Computed values

the reaction Ta(NH3)I5* → Ta(NH2)(HI)I4* on N-terminated ε-TaN(10-11); harmonic transition-state theory on RPBE//rev-vdW-DF2 (remark: the path may rise further; only an estimate, as no saddle converged; further bonds break past the saddle); log₁₀ of the forward rate constant kf (s⁻¹) at 200 °C: 1.2; log₁₀ of the forward rate constant kf (s⁻¹) at 300 °C: 3.5; log₁₀ of the forward rate constant kf (s⁻¹) at 400 °C: 5.2
metathesis reaction HfH₃I + SiH₄ → HfH₄ + SiH₃I in the gas phase; collision-limit rate theory on PW6B95-D3(BJ)//ωB97X-D3(BJ) (remark: not checked against measurements; no saddle was found, and the real rate may be far lower); log10 of an upper limit on the rate constant (cm³ molecule⁻¹ s⁻¹) at 100 °C in the high-pressure limit: -27.8; log10 of an upper limit on the rate constant (cm³ molecule⁻¹ s⁻¹) at 200 °C in the high-pressure limit: -23.9; log10 of an upper limit on the rate constant (cm³ molecule⁻¹ s⁻¹) at 300 °C in the high-pressure limit: -21.4; log10 of an upper limit on the rate constant (cm³ molecule⁻¹ s⁻¹) at 400 °C in the high-pressure limit: -19.6
Ba,Ta co-doped antipolar orthorhombic Pbca HfO₂ with 6.25% Ba and 12.5% Ta on the cation sites, 0 GPa, Hf₂₆Ta₄Ba₂O₆₄ quasirandom supercell, single configuration; LDA (remark: not checked against measurements); total energy relative to the ferroelectric orthorhombic phase (Pca21): -19.3 meV per formula unit
ruthenium monosilicide (RuSi) (space group Pm3̄m, no. 221), randomly distributed substitutional F on Ru sites, defect-to-lattice-site ratio 6.1:100, corresponding to 12% of the ruthenium positions; PBEsol (remark: many defects may have changed form on relaxing); electronic density of states at the Fermi energy, N(EF): 0.23 states/(eV atom)
SiH₃Cl* → SiH₃* + Cl*, Ni/Si-terminated NiSi(111), 1.9 acac nm⁻² precoverage, 1.54 nm² cell, acac: acetylacetonate; harmonic transition-state theory on rev-vdW-DF2 (remark: this method missed its lab check on clean surfaces' barriers; getting through the layer probably has a higher barrier); log₁₀ of the forward rate constant kf (s⁻¹) at 200 °C: 10.0; log₁₀ of the forward rate constant kf (s⁻¹) at 300 °C: 10.2; log₁₀ of the forward rate constant kf (s⁻¹) at 400 °C: 10.3; log10 of the reverse rate constant in s⁻¹ at 300 °C, per site at unit coverages: 1.0; common logarithm of the reaction probability per surface collision from the gas phase at 300 °C, layer blocking not included: -1.7
ZnTe (F-43m) at 6.25% N occupancy of the Te site (1.1×10²¹ N atoms per cm³), ordered doping with neutral centers, lattice parameters constrained to undoped r2SCAN+rVV10 values, excluding spin-orbit coupling; HSE06 on r2SCAN geometries (remark: not checked against measurements); ΔEV on doping (host-core aligned): 0.003 eV; band-unfolding weight of the VBM state: 89 %; N character at the top of the valence band: 2.3 %; conduction-band shift ΔEc relative to the undoped crystal, aligned at the host cores: -0.557 eV; Bloch character retained by the conduction band edge: 77 %; projection of the CBM state onto N: 5.8 %
α-Al2O3 (space group R-3c), Zr on Al's site, neutral, 1 unpaired electron; PBEsol (remark: sensitive to a small gap between the defect's levels); on-site force constant of Zr along the softest direction: 21.6 eV/Å²; on-site force constant of Zr along the intermediate principal axis: 29.7 eV/Å²; Zr self-force constant along the stiffest principal axis: 32.2 eV/Å²
monoclinic ZrO2 (space group P21/c), Cl on O's site next to a vacancy of O, charge +2, spin 1/2, on the O site with 3 Zr at a mean 2.09 Å and the O site with 3 Zr at a mean 2.09 Å, about C1 symmetry, nucleus: Zr with 5 O at 2.02 to 2.14 Å and 1 Cl at 2.43 Å, 3.61 Å from the atom with the most spin; PBEsol on HSE06 geometries (remark: hardly checked against measurements for such a metal; the orbital term is left out, and may be large; the isotropic part lacks core polarization); axial hyperfine parameter b of ⁹¹Zr (defined by A∥ = a + 2b): -7.07 MHz
a shorted capacitor of polar (Pca21) HfO2 (001) between Ta-ended TaN(111) electrodes, 8 cation planes thick, rock-salt TaN strained to fit the film, abrupt single-domain model, polarization counted from cubic fluorite; PBEsol on r2SCAN+rVV10 geometries (remark: the same calculation in r2SCAN+rVV10 missed its lab check; an electrode reconstructed; includes any change in the interface's bonding); n-type Schottky barrier for P away from the electrode relative to P toward it: -0.79 eV
IrCl₃* → IrCl₂* + Cl* on Si-terminated IrSi(011) (b < a < c) with 7.6 Si nm⁻² preadsorbed, simulation cell of 1.57 nm² in the surface plane; optB88-vdW//rev-vdW-DF2 (remark: the same calculation in rev-vdW-DF2 missed its lab check on clean surfaces' barriers; an adsorbed state may be short-lived; it may split as it lands; no saddle, as the path falls straight to the products); Ea along the proposed path (from the adsorbed reactant): 0.04 eV
amorphous In-Zn mixed oxide with a molar In-to-Zn ratio of 1:1, O atom (bonded to 2 In and 2 Zn; 3.38 Å from the defect) at interstitial H (charge -1; as H on metal; nearest metals Zn at 1.7 Å, Zn at 1.8 Å, Zn at 2.8 Å, Zn at 3.1 Å and In at 3.5 Å); HSE06 on r2SCAN geometries (remark: such values missed their lab check; a learned potential made the glass; usually not the lowest form at this charge); ¹⁷O quadrupole coupling constant (C_Q): 2.12 MHz
dried a-SiO₂ slab with a free OH coverage of 1.4 nm⁻² and strained Si exposed at the surface, C atom (bonded to H, 2 C and Mg; C-C 1.42 Å, C-Mg 2.33 Å; one of 5 alike) of intact adsorbed MgCp2, θ = 0.69 nm⁻²; r2SCAN on r2SCAN+rVV10 geometries (remark: one small patch, and a learned potential made the glass; the surface is metastable, as it has a lower form; partly dissociated, with a bond stretched by over 18%; at best metastable, as a reacted form is lower); Bader charge on C in the ground state: -0.14 e; Bader charge on core-ionised C, counting the hole's positive charge: -1.28 e; gain in QTAIM electron population of the adsorbate due to the core hole (exaggerates the charge transfer): 0.08; spread of the C 1s initial-state shifts across like atoms (highest minus lowest): 0.08 eV
In-Ga-Zn oxide (amorphous, 5:1:6 metal atomic ratio), In atom (bonded to 6 O; 2.72 Å from the defect) at interstitial H (charge -1; as a hydroxyl; nearest metals Zn at 2.4 Å, Zn at 2.4 Å, Zn at 2.4 Å, Ga at 2.6 Å and In at 2.7 Å); r2SCAN (remark: not checked against measurements; a learned potential made the glass; it may ionize in a larger cell; metals trap two of the electrons, and in HSE06 such forms are almost never as stable as charge +1; includes a lasting rearrangement of the glass; without the cell's charged background, about 0.2 eV higher per unit of positive charge; with the core hole its sign may differ); In 1s binding energy shift without final-state effects, relative to the In average in the defect-free film: -0.30 eV; initial-state ΔBE(In 1s) vs. the same atom without the defect: -0.05 eV
cubic yttrium sesquioxide (space group Ia3̄, no. 206), calcium–zirconium defect pair (Ca_Y–Zr_Y), charge -1, spin 1/2, on the Y site with 6 O at a mean 2.28 Å and the Y site with 6 O at a mean 2.28 Å, about C1 symmetry, nucleus: O with 1 Zr at 2.15 Å and 3 Y at 2.25 to 2.32 Å, 2.15 Å from the atom with the most spin; HSE06; net p-electron spin within the atom's projector augmented-wave sphere: 0.014 electrons
amorphous In-Zn mixed oxide with a molar In-to-Zn ratio of 1:5, Zn atom (bonded to 4 O; 3.15 Å from the defect) at an O vacancy (charge 0; the missing O was bonded to 1 In and 3 Zn; nearest metals Zn at 1.5 Å, Zn at 2.0 Å, Zn at 2.4 Å, In at 2.5 Å and Zn at 3.1 Å); LAK on r2SCAN geometries (remark: such values missed their lab check; a learned potential made the glass); ⁶⁷Zn NQCC (C_Q): 33.4 MHz
[BiBr(H₂O)₇]2+ cation in aqueous media, spin singlet, dodecahedral coordination; ωB97M-V/SMD//B3LYP-D4 with no outer waters; bond order between bismuth and bromine from Wiberg analysis: 0.64; minimum Bi–water Wiberg bond order: 0.15; max Wiberg BO for Bi–aqua bonds: 0.24
adsorbed CHCN on θ-CuAl₂(101) with mixed Al/Cu termination; rev-vdW-DF2; net adsorbate charge (Bader partitioning of the electron density): -1.40 e; work function shift on adsorption at 1 adsorbate per 1.41 nm²: -0.09 eV; ω_max of the adsorbate (harmonic): 3057 cm-1
hydroxylated hexagonal La2O3(0001), with 10.0 OH per nm², O atom (in C7H12NOZr; bonded to H and Zr; accepting 2 H bonds from O) of the adsorbed product of the step O-Zr(C5H5)(NMe2)2* + H2O → O-Zr(C5H5)(NMe2)(OH)* + HNMe2 (earlier: ZrCp(NMe2)3 binds at O-H and loses NMe2 as HNMe2), coverage 0.83 per nm²; HSE06 ΔSCF on r2SCAN+rVV10 geometries (remark: its lab check passed, but had no case like this; one of several forms of this termination; the surface is metastable, as it has a lower form; the substrate's O line converged slowly; the product may have lower forms; a little less sure, as it converged slowly); O 1s CLS relative to the substrate component: 2.49 eV
gaseous SnH3(OSiMe3), name: trihydrido(trimethylsiloxo)tin; binary-encounter-Bethe (BEB) theory on Hartree-Fock orbitals with an ωB97M-V threshold (remark: this method missed its lab check); total electron-impact ionization cross section at the peak: 17.8 Å²
amorphous Ga-Zn mixed oxide with a molar Ga-to-Zn ratio of 5:1, Ga atom (bonded to 6 O; 3.70 Å from the defect) at an O vacancy with one H 2.0 Å away (charge -1; as H on metal; the missing O was bonded to 3 Ga; the metals nearest to the vacant site are Ga at 1.2 Å, Ga at 1.5 Å, Ga at 2.9 Å, Ga at 3.3 Å and Ga at 3.5 Å); LAK on r2SCAN geometries (remark: such values missed their lab check; a learned potential made the glass; metals trap two of the electrons; includes a lasting rearrangement of the glass); NQCC C_Q for Ga-71: -18.9 MHz
HBr/GaAs(110) (6.7 molecules nm⁻² adsorbed on the clean surface), removal of one surface atom as GaBr3(g), lateral cell area of 1.35 nm²; RPBE//r2SCAN+rVV10 (remark: not checked against measurements; a rebuilt layer, which a real surface needn't reach; an upper bound); E_rem, lowest value among the sites found, any ligands sourced from the surface: 0.34 eV
substitutional Sn on the Mo site at the (112)[11̄0] symmetric tilt grain boundary of C11b MoSi₂, with 1.22 solute atoms per square nanometre; RPBE (remark: not checked against measurements); E_seg (best site, relative to the matching site in bulk MoSi₂, negative if bound): -2.13 eV
aqueous equilibrium [Sc(H₂O)₇]³⁺ + C₁₀H₁₂N₂O₈⁴⁻ ⇌ [Sc(C₁₀H₁₂N₂O₈)(H₂O)]⁻ + 6 H₂O, ligand, in any protonation state: ethylenediaminetetraacetate; PBE0-D3(BJ)/SMD//B3LYP-D4 with no outer waters (remark: the same calculation in ωB97M-V/SMD missed its lab check; the method's mean absolute error on like measurements is 10.0 log units); base-10 logarithm of the binding constant K at 25 °C: 64.1
tantalum monophosphide (TaP) (space group I4₁md, no. 109), freestanding NW (wire axis ∥ [100], D = 2.05 nm), 70 atoms per unit cell, composition Ta₃₅P₃₅, T = 300 K, transport along the wire axis; PBEsol on rescaled r2SCAN geometries (remark: not checked against measurements; partly reconstructed from the ideal cut; the k-mesh may miscount a channel); conductance in the ballistic limit: 8.70 G₀; ballistic Landauer conductance per cross-sectional area G/A: 0.206 ×10¹⁵ S/m²; (G_bal/A)/(G_bal/A)_bulk: 4.04; fraction of bulk conductivity at the same constant scattering time: 1.12; proportion of the ballistic conductance G_bal in the spin channel with the higher transmission: 54 %
monoclinic gallium sesquioxide, zirconium–vacancy defect pair (Zr_Ga–V_O), occupying the Ga(6 O, mean 2.00 Å) and O(4 Ga, mean 2.01 Å) sites, net magnetization 1 μB in charge state +2 and 0 μB in charge state +1, metastable configuration in charge states +2 and +1; HISS + one-dimensional multiphonon theory with HSE06 coupling (remark: one charge is never the lowest (negative U); the pair isn't bound at some charges; from an extrapolated curve; such values missed their lab check badly, and real capture can be far faster); direct MPE electron capture cross section at 300 K (initial charge +2): 9.4e-15 cm²
vitreous Nb₂O₅, reaction Nb-O + CH3OH → Nb-OCH3 + H-O of one molecule with one Nb-O bond, one 2.05 Å bond screened for a low transition-state energy, first shell of attacked Nb: 6 O, of leaving O: 2 Nb at 135° from the bond, before the molecule is introduced; r2SCAN+rVV10 (remark: a learned potential made the glass); QTAIM charge of the attacked Nb center: 2.85 e; net atomic charge of the leaving O from Bader analysis: -1.08 e
HfO2 (space group Pca21), Mg on Hf's site next to a vacancy of O, charge -1, spin 1/2, on the O site with 3 Hf at a mean 2.10 Å, about C1 symmetry, nucleus: Hf with 6 O at 2.02 to 2.20 Å, with the most spin; r2SCAN on HSE06 geometries (remark: the electron may be partly the host's own); Voronoi atomic spin population ρ: 0.255 electrons
In-Ga-Zn oxide (amorphous, 3:1:1 metal atomic ratio), O atom (bonded to 3 In and 1 Zn; 2.78 Å from the defect) at interstitial H (charge -1; as H on metal; nearest metals Zn at 1.9 Å, In at 1.9 Å, In at 2.1 Å, In at 3.1 Å and In at 3.2 Å); r2SCAN (remark: such values missed their lab check; a learned potential made the glass; usually not the lowest form at this charge; includes a lasting rearrangement of the glass); ¹⁷O quadrupole coupling constant (C_Q): -1.57 MHz; quadrupolar asymmetry: 0.79
GaN(101̄0) surface with one NH₂ on every surface Ga atom and one H on every surface N atom, etch step *Ga + *NH2 + HCl(g) + H2O(g) → *Ga-Cl + H2O(g) + NH3(g) (HCl turning NH2 into NH3, with H2O as the proton's relay), periodic slab with a lateral area of 0.99 nm²; r2SCAN+rVV10 (remark: not checked against measurements); total binding energy of the two coadsorbed reactants relative to the free molecules and surface (negative if bound): -1.12 eV; reaction energy from separated reactants to separated products: -1.03 eV; E(separated products) − E(separated reactants) at the best site found: -1.14 eV; reaction energy ΔEr (free reactants to adsorbed products, desorption excluded): -2.04 eV; ΔE_des for removal of both gas-phase products: 1.01 eV
amorphous In-Ga mixed oxide with a molar In-to-Ga ratio of 1:2, In atom (bonded to 5 O; 3.80 Å from the defect) at an O vacancy (charge +2; the missing O was bonded to 2 In and 2 Ga; nearest metals Ga at 2.3 Å, In at 2.4 Å, Ga at 2.4 Å, In at 2.4 Å and Ga at 3.3 Å); r2SCAN (remark: not checked against measurements; a learned potential made the glass; without the cell's charged background, about 0.2 eV higher per unit of positive charge; with the core hole its sign may differ); In 1s binding energy shift without final-state effects, relative to the In average in the defect-free film: -0.07 eV; initial-state ΔBE(In 1s) vs. the same atom without the defect: 0.19 eV
SiO₂ on Si₀.₇₅Ge₀.₂₅(001) coherently strained to Si, Si dangling bond (backed by two Si and one Ge, a centre of the Pb family) near the interface, 0.9 Å into the Si0.75Ge0.25 from interface 1, total charge -1, reaction: Si-H → bare Si + H in a nearby bond; r2SCAN (remark: one path at one site in one model; the bonds that change differ from those named; the products have a lower arrangement; only H's modes are counted; the same calculation in HSE06 missed its lab check); zero-point energy correction to the forward activation energy, with hydrogen: -0.123 eV; ΔE_ZPE‡ (forward, D): -0.087 eV; ZPVE correction to the reverse reaction barrier with H: -0.049 eV; zero-point correction to the reverse barrier with deuterium: -0.035 eV; ΔZPE of reaction for H: -0.074 eV; reaction-energy shift from zero-point motion for ²H: -0.052 eV
In-Ga-Zn oxide (amorphous, 1:4:1 metal atomic ratio), Zn atom (bonded to 3 O and 1 H; to 4 O without the defect; 1.84 Å from the defect) at an O vacancy holding one H (charge +1; as H on metal; the missing O was bonded to 1 In, 1 Ga and 1 Zn; nearest metals Ga at 2.1 Å, Zn at 2.1 Å, In at 2.7 Å, Ga at 2.7 Å and Zn at 3.1 Å); HSE06 on r2SCAN geometries (remark: such values missed their lab check; a learned potential made the glass); ⁶⁷Zn NQCC (C_Q): 27.5 MHz